When the reaction SiH3(g) + Cl* → SiH3Cl(g) (abstraction by a radical) at a surface Si atom on Cl-terminated Si(001)-(2×1) (surface supercell of 2.36 nm²) is calculated with transition-state theory on r2SCAN+rVV10 (remark: this method missed its lab check on barriers; a barrierless path may exist), the log10 of the rate of crossing the barrier in s⁻¹ (from the gas at 1 Torr, per free site, 400 °C) is 3.2, the log10 of the rate of crossing the barrier in s⁻¹ (from the gas at 1 Torr, per free site, 600 °C) is 3.4, the log10 of the rate of crossing the barrier in s⁻¹ (from the gas at 1 Torr, per free site, 800 °C) is 3.5 and the log10 of the rate of crossing the barrier in s⁻¹ (from the gas at 1 Torr, per free site, 1000 °C) is 3.7.
We ran transition-state theory on r2SCAN+rVV10 on the etch step (*O)3SiF + CH2F2(g) → (*O)2SiF2 + *OCH2F (CH2F2 breaking the Si-O back bond) on α-cristobalite SiO<sub>2</sub>(101) with 4.9 single Si-OH groups per nm² (cell area 1.63 nm²) (remark: this method missed its lab check on barriers) and found that its log10 of the rate of crossing the barrier in s⁻¹ (from the gas at 1 Torr, per free site, 25 °C) is -36.4, its log10 of the rate of crossing the barrier in s⁻¹ (from the gas at 1 Torr, per free site, 250 °C) is -20.2, its log10 of the rate of crossing the barrier in s⁻¹ (from the gas at 1 Torr, per free site, 600 °C) is -11.2, its log10 of the rate constant of crossing the barrier in s⁻¹ (from the adsorbed state, 25 °C) is -31.8, its log10 of the rate constant of crossing the barrier in s⁻¹ (from the adsorbed state, 250 °C) is -13.2 and its log10 of the rate constant of crossing the barrier in s⁻¹ (from the adsorbed state, 600 °C) is -3.2.
We ran transition-state theory on rev-vdW-DF2//r2SCAN+rVV10 on the reaction S-H* + MoO2Cl2 → S-MoO2Cl* + HCl (first ligand exchange) on Ge(100)-(2×1), with one SH and one H on each dimer, and every SH on the same side of the row (1.28 nm² cell) (remark: r2SCAN+rVV10 missed its lab check on barriers) and found that its log10 of the rate of crossing the barrier in s⁻¹ (from the gas at 1 Torr, per free site, 100 °C) is -1.8, its log10 of the rate of crossing the barrier in s⁻¹ (from the gas at 1 Torr, per free site, 200 °C) is -1.5, its log10 of the rate of crossing the barrier in s⁻¹ (from the gas at 1 Torr, per free site, 300 °C) is -1.3, its log10 of the rate of crossing the barrier in s⁻¹ (from the gas at 1 Torr, per free site, 400 °C) is -1.1, its log10 of the rate constant of crossing the barrier in s⁻¹ (from the adsorbed state, 100 °C) is 4.8 and its log10 of the rate constant of crossing the barrier in s⁻¹ (from the adsorbed state, 200 °C) is 6.4.
We ran transition-state theory on HSE06-D3(BJ)//r2SCAN+rVV10 on the reaction Si-H* + HfCl4 → Si-HfCl3* + HCl (ligand exchange on a hydrogen-ended surface) on hydrogen-terminated (100) surface of Si<sub>0.5</sub>Ge<sub>0.5</sub> (2×1 reconstruction, one H per dimer atom) (surface supercell of 1.22 nm²) (remark: not checked against measurements; one random arrangement of the alloy; the products lie above the transition state) and found that its log10 of the rate of crossing the barrier in s⁻¹ (from the gas at 1 Torr, per free site, 100 °C) is -10.7, its log10 of the rate of crossing the barrier in s⁻¹ (from the gas at 1 Torr, per free site, 200 °C) is -8.0, its log10 of the rate of crossing the barrier in s⁻¹ (from the gas at 1 Torr, per free site, 300 °C) is -6.2, its log10 of the rate of crossing the barrier in s⁻¹ (from the gas at 1 Torr, per free site, 400 °C) is -5.0, its log10 of the rate constant of crossing the barrier in s⁻¹ (from the adsorbed state, 100 °C) is -7.7 and its log10 of the rate constant of crossing the barrier in s⁻¹ (from the adsorbed state, 200 °C) is -3.3.
We ran transition-state theory on r2SCAN+rVV10 on the reaction Ga(CH3)3(g) → Ga(CH3)2* + CH3* (dissociative adsorption) at the two atoms of one dimer (bare As and bare As) on clean GaAs(001)-(2×4)β2 (for a top dimer in a 2.55 nm² periodic cell) (remark: this method missed its lab check on barriers; a barrierless path may exist) and found that its log10 of the rate of crossing the barrier in s⁻¹ (from the gas at 1 Torr, per free site, 400 °C) is -4.8, its log10 of the rate of crossing the barrier in s⁻¹ (from the gas at 1 Torr, per free site, 550 °C) is -3.7, its log10 of the rate of crossing the barrier in s⁻¹ (from the gas at 1 Torr, per free site, 700 °C) is -2.9, its log10 of the rate constant of crossing the barrier in s⁻¹ (from the adsorbed state, 400 °C) is 3.0, its log10 of the rate constant of crossing the barrier in s⁻¹ (from the adsorbed state, 550 °C) is 4.8 and its log10 of the rate constant of crossing the barrier in s⁻¹ (from the adsorbed state, 700 °C) is 6.0.
When the etch step CH3F(g) → CH3 (on 1 O) + F (on 1 In and 1 Zn) (CH3F breaking its C-F bond) on adsorbate-free amorphous InGaZnO<sub>4</sub> (cell area 1.16 nm²) is calculated with transition-state theory on r2SCAN+rVV10 (remark: not checked against measurements; one patch of a glass that a learned potential made), the log10 of the rate of crossing the barrier in s⁻¹ (from the gas at 1 Torr, per free site, 250 °C) is -6.8, the log10 of the rate of crossing the barrier in s⁻¹ (from the gas at 1 Torr, per free site, 600 °C) is -3.1, the log10 of the rate constant of crossing the barrier in s⁻¹ (from the adsorbed state, 25 °C) is -15.9, the log10 of the rate constant of crossing the barrier in s⁻¹ (from the adsorbed state, 250 °C) is -4.0 and the log10 of the rate constant of crossing the barrier in s⁻¹ (from the adsorbed state, 600 °C) is 2.4.
When the ligand transfer F* + SiCl4 → Cl* + SiFCl3, which hands Cl to a top Al atom (originally bonded to 2 O and 2 F) on am-Al<sub>2</sub>O<sub>3</sub> with 7.2 F per nm² of surface (cell area 1.11 nm²) is calculated with transition-state theory on r2SCAN+rVV10 (remark: this method missed its lab check on barriers; one patch of a glass that a learned potential made; the surface is metastable, as it has a lower form), the log10 of the rate of crossing the barrier in s⁻¹ (from the gas at 1 Torr, per free site, 150 °C) is -1.4, the log10 of the rate of crossing the barrier in s⁻¹ (from the gas at 1 Torr, per free site, 250 °C) is -0.9, the log10 of the rate of crossing the barrier in s⁻¹ (from the gas at 1 Torr, per free site, 350 °C) is -0.6, the log10 of the rate constant of crossing the barrier in s⁻¹ (from the adsorbed state, 150 °C) is 3.9, the log10 of the rate constant of crossing the barrier in s⁻¹ (from the adsorbed state, 250 °C) is 5.4 and the log10 of the rate constant of crossing the barrier in s⁻¹ (from the adsorbed state, 350 °C) is 6.4.
We ran transition-state theory on RPBE//r2SCAN+rVV10 on the reaction N-AlMe(OiPr)* + NH3 → N-Al(NH2)(OiPr)* + CH4 (co-reactant's ligand exchange; following N-H* + AlMe2(OiPr) → N-AlMe(OiPr)* + CH4; the grafted Al is bonded to one N and one NH2 of the surface) on AlN(10-10) with NH<sub>2</sub> on every surface Al and H on every surface N, one per atom (surface supercell of 0.93 nm²) (remark: r2SCAN+rVV10 missed its lab check on barriers; a lower path may exist) and found that its log10 of the rate of crossing the barrier in s⁻¹ (from the gas at 1 Torr, per free site, 100 °C) is -24.3, its log10 of the rate of crossing the barrier in s⁻¹ (from the gas at 1 Torr, per free site, 200 °C) is -18.4, its log10 of the rate of crossing the barrier in s⁻¹ (from the gas at 1 Torr, per free site, 300 °C) is -14.6 and its log10 of the rate of crossing the barrier in s⁻¹ (from the gas at 1 Torr, per free site, 400 °C) is -11.8.